β-I2Pt by LC-ωPBE -> theoretical E_gap 6.98 eV